The (100) surface of CaNbO4 (P-1) (ending in O over O and Ca) was studied in r2SCAN, where its outer atoms move out from slab middle (O) equals -0.04 Å. Within r2SCAN with HSE06 band edges, a N-on-O substitution in Ca5(BO3)3F (Cm) (at (0.43, 0.23, 0.24) on the 4b Wyckoff position) is found to have a unpaired electrons (charge +1) of 0.00, a unpaired electrons (charge 0) of 1 and a unpaired electrons (charge -1) of 0.00. Within r2SCAN with HSE06 band edges, a Pr-on-In substitution in Cu2InAlSe4 (copper indium aluminum selenide) (I-4) (at the defect's most favorable μ limit) is found to have a formation energy with Fermi level in mid gap of 1.26 eV. The H-N pair (H_i–N_O) in bixbyite Sc2O3 was studied in r2SCAN (remark: N_O–H_i(+5) may not be converged), where its binding energy (positive if they attract) (N_O(+4) + H_i(+1) → N_O–H_i(+5)) equals -0.71 eV. Within HSE06, the (111) surface of InF2 (C2/c) (ending in F over F and F, from the bulk band edges) is found to have an electron affinity of 3.9 eV. The (0001) facet of 4Hb-TaSe2 (outermost layer Se, subsurface Ta) was studied in r2SCAN+rVV10, where its work function equals 4.8 eV. The (100) facet of ScMgPt2Ga4 intermetallic (Amm2) (outermost layer Ga, subsurface MgPt) was studied in r2SCAN, where its work function equals 4.3 eV. Within r2SCAN+rVV10 with HSE06 band edges, H in an interstitial position in In4As3P (P-43m) (at the defect's most favorable μ limit) is found to have a formation energy with Fermi level in mid gap of 1.30 eV. Within r2SCAN, the (100) surface of CaSi2O5 (P-1) (ending in O over Si, O and O and, on the other side, ending in O over CaO) is found to have a mean surface energy of 1.23 J/m², a filled surface states above valence top of 1.03 eV, an empty surface states below conduction bottom of 1.35 eV and a mean tensile surface stress averaged over directions of -0.4 N/m. The (001) facet of KCdCl3 (potassium cadmium chloride) (Pnma) (outermost layer Cl, subsurface K, from the bulk band edges) was studied in HSE06, where its ionization potential equals 7.7 eV. The (110) facet of cubic Gd2O3 (outermost layer Gd4O6, subsurface GdO2, from the bulk band edges) was studied in r2SCAN, where its ionization potential equals 4.7 eV. The (102) facet of MgZnSe2 (magnesium zinc selenide) (I-42d) (outermost layer MgZnSe2, subsurface MgZnSe2, from the bulk band edges) was studied in HSE06, where its electron affinity equals 3.5 eV.